Simulation summary

Calculations on Fe substituting for W at a ⟨100⟩ edge dislocation in tungsten (Im-3m, no. 229) (b = ⟨100⟩, ξ ∥ ⟨011⟩, (011) glide plane, defect repeated periodically every 8.9 Å along the line) with GGA-PBEsol yield a nearest-neighbor distance of Fe at the dislocation core of 2.45 Å, a Löwdin atomic charge of Fe at the dislocation core of 0.33 e, a distance from the dislocation core center to the most stable site of 1.8 Å and a ΔV/V (Voronoi) of its most favorable site in the clean core of -5.7 %.
Calculations on Fe_Al at the Sb core of the 30° Shockley partial dislocation in aluminum antimonide (F-43m, no. 216) (Burgers vector 1/6⟨112⟩, line along ⟨110⟩, glide plane (111), core structure: glide set, with its core atoms paired along the line, one defect per 17.5 Å of line) with r2SCAN meta-GGA yield a nearest-neighbor distance of Fe at the dislocation core, charge state -1 of 2.65 Å, a Löwdin atomic charge of Fe at the dislocation core (defect charge state -1) of 0.89 e, a local magnetic moment of Fe at the dislocation core, charge state -1 (Hirshfeld partitioning) of 3.40 Bohr magnetons, a core-centre distance of the minimum-energy site, charge -1 of 2.1 Å and an excess Voronoi cell volume in the defect-free core at its preferred segregation site (charge state -1) of 7.0 %.
Calculations on substitutional Fe on the Al site at the Al-core 30° Shockley partial in aluminum arsenide (F-43m, no. 216) (Burgers vector 1/6⟨112⟩, line along ⟨110⟩, glide plane (111), core structure: glide set, with its core atoms paired along the line, one defect per 16.1 Å of line) with r2SCAN meta-GGA yield a shortest interatomic distance from Fe in the bulk crystal (charge state -1) of 2.45 Å, a Löwdin partial charge of Fe in the bulk for the -1 charge state of 0.98 e and a Hirshfeld moment on the Fe atom in the bulk crystal (q = -1) of 3.38 Bohr magnetons.